Simulation summary

A Sn_C-Cᵢ pair in C (Fd-3m) (q = -2, point group Cs) was studied in HSE06 at r²SCAN's lattice (remark: the defect has a further local mode, which wasn't calculated), where its mean distance from C to 2 C neighbours (for the defect's C) equals 1.348 Å.